DFT results

When the band of the umbrella of CH3 bonded to Si (3 modes per cell) at the reacting site after the step Si-H* + SiMe3(NMe2) → Si-SiMe3* + HNMe2 on 2×1-reconstructed (100) face of silicon with one hydrogen atom chemisorbed on every dimer atom (simulation cell of 1.2 nm²) is calculated with r2SCAN+rVV10 (remark: the product may have lower forms), the harmonic wavenumber of the band's lowest mode is 1253 cm-1 and the harmonic wavenumber of the band's highest mode is 1266 cm-1. When MoO(OH)F2* dissociation into MoOF2* and OH* on Mo(110) is calculated with rev-vdW-DF2 (remark: this method puts whole depositions too far uphill), the reaction energy (each species adsorbed separately) is -0.26 eV. When the reaction C6H13S* + H2O → HexSH + OH* at a full inhibitor layer of hexanethiol (bound by HexSH + OH* → C6H13S* + H2O; 4.2 per nm²) on a-HfO2 slab with 6.7 surface OH per nm² (supercell area of 1.19 nm²) is calculated with r2SCAN+rVV10 (remark: this method missed its lab check on layers' densities and losses; one patch of a glass that a learned potential made), the activation barrier (from the adsorbed state) is 1.08 eV, the transition-state energy (relative to the separated reactants) is 0.32 eV, the reaction energy (from the separated reactants to the adsorbed products) is 0.26 eV, the reaction energy (from the separated reactants to the separated products) is 0.46 eV and the desorption energy of the gaseous product is 0.20 eV. We ran r2SCAN+rVV10 on a surface Ga atom (bonded to 4 O, and to N of the adsorbate; 0.8 Å below the adsorbate-free surface's top heavy atom) beside intact adsorbed Ti(NMe2)4 on amorphous InGaZnO4 surface with OH at an areal density of 6.9 nm⁻² (0.86 nm⁻² coverage) (remark: one small patch, and a learned potential made the glass; the surface is metastable, as it has a lower form) and found that its shortest bond length Ga-O is 1.86 Å, its longest bond length Ga-O is 1.98 Å and its bond length Ga-N (to the adsorbate) is 1.99 Å. When the gas-phase dissociation IO⁺ → O + I⁺ is calculated with ωB97M-V//ωB97X-D3(BJ) (remark: not checked against measurements), the dissociation energy at 0 K is 2.69 eV. We ran ωB97M-V//r2SCAN+rVV10 on (tert-butylimido)tris(dimethylamido)tantalum adsorbed on a full inhibitor layer of (dimethylamino)trimethylsilane (bound by SiMe3(NMe2) + H* → SiC3H9* + C2H7N; 0.7 per nm²) on methylated amorphous SiO2 with 2.8 Si-CH3/nm² and 1.4 OH/nm² (model of SiOCH) (supercell area of 1.45 nm²) (remark: not checked against measurements; one patch of a glass that a learned potential made; the slab may have a lower form) and found that its molecular adsorption energy (negative if bound) is -1.07 eV. When polar orthorhombic Hf0.5Zr0.5O2 doped with 6.25% Y (cation-site basis) with both compensating (1.56%) and uncompensated (3.12%) vacancies on the O sites (no applied stress, one quasirandom Hf15Zr15Y2O61 supercell, single-domain homogeneous reversal, Pbcm-mediated, O crossing from one side of the cation planes to the other) is calculated with HSE06 on r2SCAN+rVV10 geometries, the calculated band gap (at the transition state) is 1.6 eV. We ran r2SCAN+rVV10 on CH4 on clean Cu(111) (non-dissociative adsorption, θ = 1.14 nm⁻²) and found that its net Bader charge on the adsorbate is -0.02 e and its work function change on adsorption is -0.16 eV. We ran r2SCAN on r2SCAN+rVV10 geometries on a surface Ru atom (bonded to 9 Ru, and to C of the adsorbate; level with the adsorbate-free surface's top heavy atom) beside intact adsorbed HCHO on bare Ru(0001) (coverage 0.99 per nm²) and found that its Bader charge of Ru (ground state) is 0.07 e and its Bader charge of Ru (with the core hole, counting its charge) is -0.25 e. When the Si3≡C• center with its central C replaced by P near the polar-face 4H-SiC/SiO2 interface (depth 0.9 Å in the 4H-SiC, SiO2 on C-face (000-1), interface 2) is calculated with HSE (remark: one site in one model; shallow levels aren't counted), the stable charge across the gap of 4H-SiC is 0.00 e. When MoCl5 adsorbed on a full inhibitor layer of trichloro(propyl)silane (bound by Si(nPr)Cl3 → SiC3H7Cl2* + Cl*; 1.7 per nm²), less one molecule per cell, on bare TiN(100) surface (supercell area of 1.78 nm²) is calculated with transition-state theory on rev-vdW-DF2//r2SCAN+rVV10 (remark: not checked against measurements; its electronic state is in doubt; with estimated vibrations), the Arrhenius activation energy of molecular desorption (400 °C) is 4.95 eV, the log10 of the rate constant of molecular desorption in s⁻¹ (250 °C) is -28.5, the log10 of the rate constant of molecular desorption in s⁻¹ (400 °C) is -17.8 and the log10 of the rate constant of molecular desorption in s⁻¹ (550 °C) is -11.1. We ran scalar-relativistic PBE0 on an isolated pair of neutral Re atoms (lowest electronic state found, head-on collision, by centre-of-mass energy) (remark: not checked against measurements; lacks spin-orbit coupling, which matters here) and found that its distance of closest approach (at 1 eV) is 1.752 Å, its distance of closest approach (at 3 eV) is 1.692 Å, its distance of closest approach (at 10 eV) is 1.573 Å, its distance of closest approach (at 30 eV) is 1.413 Å and its distance of closest approach (at 100 eV) is 1.197 Å. We ran r2SCAN+rVV10 on the reaction MoOCl4 → MoOCl3* + Cl* at a full inhibitor layer of butylphosphonic acid (bound by BuPO3H2 → PC4H10O3* + ½ H2; 5.4 per nm²) on bare W(110) (1.48 nm² cell) (remark: not checked against measurements; the inhibitors move aside, over an unknown barrier; the top may be a constrained point on the way into the layer) and found that its transition-state energy (relative to the separated reactants) is -1.12 eV. When the reaction AlI* → Al* + I* on Al/Ni-terminated NiAl(110) precovered with 10.7 O per nm² (A = 0.94 nm²) is calculated with r2SCAN+rVV10//rev-vdW-DF2 (remark: this method puts whole depositions too far uphill; the surface itself rearranges), the reaction energy (each species adsorbed separately) is 0.48 eV. We ran r2SCAN ΔSCF on r2SCAN+rVV10 geometries on an O atom (in CH3O3S; bonded to S, and to Al of the surface; accepting an H bond from O) of the adsorbed product of the step OH* + MeSO3H → O3SMe* + H2O on hydroxylated α-Al2O3(0001), with 15.3 bridging OH per nm² (coverage 0.73 per nm²) (remark: not checked against measurements; the product may have lower forms) and found that its core-level O 1s binding-energy shift (relative to O bonded to S in gaseous MeSO3H) is -1.84 eV, its initial-state part of the O 1s shift (relative to O bonded to S in gaseous MeSO3H) is -0.37 eV and its final-state (screening) part of the O 1s shift (relative to O bonded to S in gaseous MeSO3H) is -1.47 eV. When the dissociation of PtO(OH)2 into Pt(OH)2 and O in the gas phase is calculated with CCSD(T)//ωB97X-D3(BJ) (remark: not checked against measurements; some of this molecule's thresholds have a large triples correction; a ground state's spin is unsure), the bond dissociation energy at 0 K is 3.25 eV. When the monoclinic β polymorph of Ga2O3 (C2/m) with Ga-site Mo doping (site fraction 4.17%, dopant density 1.6×10²¹/cm³) (uncharged dopants in a regular array, each next to 6 oxygen atoms, r2SCAN lattice as before doping, SOC ignored) is calculated with TASK on r2SCAN geometries (remark: not checked against measurements), the band velocity relative to the undoped band's (corrected for the array's band folding, conduction band, at the level that one electron per dopant would reach) is 0.98, the spectral weight kept by the unfolded band (conduction band, at the level that one electron per dopant would reach) is 96 %, the share of the band on Mo (conduction band, at the level that one electron per dopant would reach) is 0.8 % and the share of the band on the replaced atom before doping (conduction band, at the level that one electron per dopant would reach) is 2.1 %. We ran CCSD(T)//ωB97X-D3(BJ) on PtCl2(CO)2 + H2O → PtH(OH)Cl2(CO)2 (gas phase, oxidative addition) (remark: the same calculation in ωB97M-V missed its lab check on activation energies; its basis overbinds saddles with such heavy atoms, so the barrier is probably too low) and found that its activation enthalpy at 298 K (from separated reactants, singlet path) is 261.3 kJ/mol. When CH3CHCH2 on Si-terminated C54-TiSi2(111) is calculated with r2SCAN+rVV10//rev-vdW-DF2 (remark: the same calculation in rev-vdW-DF2 missed its lab check on binding energies), the harmonic free energy of adsorption at 10 Pa (200 °C) is 0.51 eV, the harmonic free energy of adsorption at 10 Pa (300 °C) is 0.79 eV and the harmonic free energy of adsorption at 10 Pa (400 °C) is 1.07 eV. When atomic O adsorbed on β-Si3N4(0001) with 6.0 F and 6.0 NH per nm² (adsorbate density 0.67 nm^-2) is calculated with ωB97M-V//r2SCAN+rVV10 (remark: not checked against measurements; a bond of the surface opens), the adsorption energy (negative if bound) is -2.39 eV and the adsorption energy (against half a free O2 molecule) is 0.29 eV. We ran ωB97X-D3(BJ) on gaseous GeH2F2⁺ (doublet, cation of: difluorogermane) and found that its zero-point energy is 0.417 eV, its lowest harmonic wavenumber is 236 cm-1 and its highest harmonic wavenumber is 2244 cm-1. We ran PBEsol + Boltzmann transport with electron-phonon scattering on MgAg2Cd (Fm-3m) (remark: the same calculation in r2SCAN missed its lab check) and found that its phonon-limited resistivity at 295 K is 4.43 μΩ cm and its electron mean free path at 295 K, as ρλ over the phonon-limited resistivity is 20.8 nm. We ran transition-state theory on optB88-vdW//r2SCAN+rVV10 on the reaction O-H* + Ru(acac)2(CO)2 → O-Ru(acac)(CO)2* + Hacac (Ru(acac)2(CO)2 = bis(acetylacetonato)dicarbonylruthenium) on amorphous WO3 surface bearing 4.1 OH groups per square nanometer, a model of the native oxide on W metal (10 Pa gas pressure, 1.46 nm² cell) (remark: r2SCAN+rVV10 missed its lab check on sticking probabilities; a higher saddle may lie on the way; one patch of a glass that a learned potential made; the saddle covers only part of the step) and found that its Arrhenius activation energy of the reaction from the adsorbed state (250 °C) is 0.99 eV, its log10 of the rate constant of the reaction from the adsorbed state in s⁻¹ (250 °C) is 3.8, its log10 of the reverse rate constant in s⁻¹ (250 °C) is 7.3 and its log10 of the reaction probability per collision (250 °C) is -3.0. When Mg:HfO2 in the antipolar Pbca phase, 3.12 cation% Mg, with compensating V_O on 1.56% of O sites (coherent with the (001) plane of the polar phase at +1% biaxial strain, in its own most stable orientation, one SQS supercell (Hf31MgO63)) is calculated with LDA (remark: not checked against measurements), the energy relative to the polar Pca21 film is -20.2 meV per formula unit. We ran r²SCAN on polar orthorhombic (Pca21) ZrO2 with Bi on 18.8% of the cation sites and compensating vacancies on 4.69% of the O sites (stress-free, one quasi-random Zr26Bi6O61 cell) (remark: not checked against measurements; a more distorted form of the stress-free polar phase is lower) and found that its calculated band gap (counting any defect levels) is 2.9 eV. We ran RPBE//rev-vdW-DF2 on the reaction HBr* → Br* + H* on Si-terminated TiSi(210) (axes b < c < a) (remark: the saddle is mainly another motion than the bond's breaking) and found that its activation barrier from the adsorbed reactant is 0.04 eV and its energy of the transition state relative to the gas-phase reactant is -0.06 eV. We ran ωB97X-D3(BJ) on the gas-phase complex formed between MoOCl3 and H2O prior to the addition step that gives Mo(OH)2Cl3 (in the doublet electronic state) and found that its entropy at 298 K and 1 bar relative to the separated reactants is -158.3 J/(mol K), its total Hirshfeld charge on the first reactant's atoms is -0.21 e and its net spin population on the first reactant's atoms is 0.99. We ran transition-state theory on r2SCAN-D4//PBE0-D3(BJ) on the gas-phase reaction SeH(NiPr2) → SeH(NHiPr) + propene (remark: not checked against measurements) and found that its log10 of the high-pressure rate constant in s⁻¹ (200 °C) is -12.4, its log10 of the high-pressure rate constant in s⁻¹ (300 °C) is -7.9 and its log10 of the high-pressure rate constant in s⁻¹ (400 °C) is -4.6. When an N atom (bonded to 3 Si at 1.69 to 1.72 Å; 4.9 Å from the defect's centre; 1.9 Å into the amorphous Si4O5N2 from the interface) at interstitial H (charge -1; 1.4 Å into the Si from the interface) in a stack of Si4O5N2-on-silicon system with (001) substrate orientation is calculated with r2SCAN ΔSCF on HSE06 geometries (remark: atoms' shifts narrowly missed their lab check; one small model of the interface), the core-level N 1s binding-energy shift (relative to the mean line inside the amorphous Si4O5N2 without the defect) is -1.17 eV. When the hydrogen-transfer step CH3OH* + Me-amd* → CH3O* + HMe-amd* over Ir(111) (HMe-amd: N,N'-dimethylacetamidine, Me-amd: N,N'-dimethylacetamidinate) is calculated with rev-vdW-DF2, the O-H distance in the transition state (breaking bond) is 1.30 Å, the N-H distance in the transition state (forming bond) is 1.20 Å, the magnitude of the transition state's imaginary frequency (rigid slab) is 365 cm-1, the net Bader charge on the adsorbate in the transition state is -0.23 e and the zero-point correction to the forward barrier is -0.10 eV. We ran r2SCAN+rVV10 on hydroxylated wurtzite ZnO(0001), with 5.6 bridging OH per nm², after replacing 0.9 OH per nm² by F (1.08 nm² cell) (remark: the polar slab has an unscreened field) and found that its mean Bader charge before the modification (surface Zn bonded to 1 F of the added atoms) is 1.30 e, its mean Bader charge after the modification (surface Zn bonded to 1 F of the added atoms) is 1.35 e, its mean length of the intact back bonds to O before the modification (surface Zn bonded to 1 F of the added atoms) is 2.012 Å and its mean length of the intact back bonds to O after the modification (surface Zn bonded to 1 F of the added atoms) is 2.045 Å. We ran GGA-PBEsol on a (335) slab of cobalt disilicide (fluorite structure, unreconstructed, vicinal to (111), terraces terminated by a complete Si-Co-Si trilayer, third most stable edge termination in PBEsol at mid-range chemical potentials, lowest-coordinated atom 4-fold Co, Si deficit of 1 per period relative to bulk plus terraces) (remark: not checked against measurements) and found that its work function is 4.7 eV.